Calculated properties

[PBE0] ordered Mg0.4Zn0.6S0.2Se0.8 in R3m, -0.8% biaxial strain parallel to (10-10): mean atomic volume = 23 A^3/atom
[r2SCAN meta-GGA] PtBaTeO6 in P312: total (electronic + ionic) dielectric constant = 9
[r2SCAN meta-GGA] NbLaBa2O6 in R-3, under biaxial strain of +1.6% in the (0001) plane, other dimensions fixed: total (electronic + ionic) dielectric constant = 72; vs lab value: unstrained BaLa0.5Nb0.5O3 (alloy): static permittivity = 45 (ceramic, microwave frequency)
[HSE06 hybrid DFT] zinc-blende CdTe in F-43m, +2% uniaxial strain along [001]: calculated direct gap Eg,dir = 1.468 eV; vs lab value: unstrained CdTe (β, F-43m): band gap = 1.44 eV (300 K)
[r2SCAN meta-GGA] Co2RuScC in P4/mmm, -1% biaxial strain parallel to (001): N(E) within ~0.2 eV of EF = 0.421 states/eV per atom, spin polarisation near the Fermi level = -10.55 %, largest atomic spin magnetic moment = 0.910 Bohr magnetons, elastic strain energy = 3.157 meV atom⁻¹, mean biaxial stress (tension positive) = -3.970 GPa
[r2SCAN meta-GGA] Au8Cr in I4/mmm: N(E) within ~0.2 eV of EF = 0.305 states/eV per atom, spin polarisation near the Fermi level = -9.32 %, largest atomic spin magnetic moment = 3.982 Bohr magnetons
[MS-B86bl] ScAl3 in R-3m: N(E) within ~0.4 eV of EF = 0.336 states/eV per atom
[r2SCAN meta-GGA] ZnCu2I3Cl in Cm: total (electronic + ionic) dielectric constant = 7
[r2SCAN meta-GGA] CuYSrS3 in Cmcm: mean atomic volume = 22 A^3/atom
[PET-MAD-S 1.6 (machine-learned potential)] In2AlGaS6 in P1: min. optical phonon freq. at Γ (imag. as negative) = 54.67 cm-1
[HISS] RhPtScMg in F-43m: bulk modulus B = 148 GPa
[MS-B86bl] TiSi3C4 in P3m1, +2.4% uniaxial strain along [0001], other dimensions held: elastic strain energy = 8.636 meV atom⁻¹, σ_uniaxial (tensile > 0) = 10.32 GPa
[Stillinger-Weber (force field)] Zn2HgTeSe2 in Imm2: mean atomic volume = 26 A^3/atom
[GGA-PBEsol] V2Os3 in I4/mmm: single-crystal elastic constant C33 = 431.1 GPa, single-crystal elastic constant C44 = 139.3 GPa, Poisson's ratio (Voigt–Reuss–Hill average) = 0.326, longitudinal wave speed cL in a polycrystal = 5.324 km s⁻¹, aggregate shear-wave velocity VS = 2.704 km s⁻¹, Debye temperature ΘD from the average sound velocity = 378.2 K
[HSE06 hybrid DFT] SnInZnMg in P3m1 (remark: without LO-TO splitting): ω_max(Γ) = 199 cm-1
[DFT-LDA] SnTi2Te6 in P-31m: mean atomic volume = 27 A^3/atom
[GGA-PBEsol] SnAl2Se in I-42d: min. optical phonon freq. at Γ (imag. as negative) = 59.23 cm-1
[GGA-PBEsol] B8 barium monoxide, under uniaxial strain of +1.2% in the [1-100] direction: min. optical phonon freq. at Γ (imag. as negative) = 81.00 cm-1, one-third of the trace of the high-frequency dielectric tensor = 4.657, n∞ (orientational average) = 2.158; vs lab value: unstrained BaO (Fm-3m): electronic permittivity = 4 (298 K); unstrained BaO (rock-salt, Fm-3m): refractive index = 1.98 (at 589 nm)
[r2SCAN meta-GGA] ordered Al0.25In0.75P in Cm: bulk modulus B = 73 GPa
[GGA-PBEsol] Zn2MgSrGe2 in P-3m1: mean atomic volume = 20 A^3/atom
[HSE06 hybrid DFT] ZnAuLu2 in Pm, cell parameters taken from Y2AuZn: calculated bandgap = 0.0 eV
[PBEsol+DMFT] Co2NiFe3 in Cmmm, cell parameters taken from Fe3PtCo2: highest long-lived on-site d-electron moment in the paramagnetic (PM) phase = 2.123 Bohr magnetons, largest instantaneous d-shell magnetic moment = 2.542 Bohr magnetons
[GGA-PBEsol] WTi in Pmm2: mean atomic volume = 16 A^3/atom
[r2SCAN meta-GGA] BiCaBaSbO6 in R3: total (electronic + ionic) dielectric constant = 24
[GGA-PBEsol] Ca2RbCl5 in Immm (remark: doubtful): hole eff. mass (directional harmonic avg.) = 2.180 mₑ
[r2SCAN meta-GGA] chalcopyrite CuBS2, uniaxial strain ∥ [110]: +1%, transverse dimensions constant: min. optical phonon freq. at Γ (imag. as negative) = 101.0 cm-1, one-third of the trace of the high-frequency dielectric tensor = 7.757, n∞ (orientational average) = 2.785
[r2SCAN+D3(BJ)] Cu2TeI6 in R-3: density = 5.318 g/cm^3, mean distance to the closest neighbouring atom = 2.556 Å, lattice parameter a = 7.280 Å, c-axis length = 20.74 Å, average distance between each I atom and its closest neighbour = 2.502 Å
[GGA-PBEsol] CaCd2ZnSe4 in R3m, at 4 GPa: calculated direct gap Eg,dir = 0.835 eV
[HSE06+D3(BJ)] cinnabar-type mercury(II) oxide, +1.5% biaxial strain parallel to (11-20) (remark: without LO-TO splitting): ω_max(Γ) = 637 cm-1
[GGA-PBEsol] SrLi2I4 in C2/m (remark: without LO-TO splitting): ω_max(Γ) = 313 cm-1
[HSE06 hybrid DFT] Cu2OSe in I-42d (remark: without LO-TO splitting): ω_max(Γ) = 435 cm-1
[PET-OMat-S (machine-learned potential)] ordered Mg0.25Hg0.5Zn0.25Te0.75S0.25 in Cm: formation energy = -0.4 eV atom⁻¹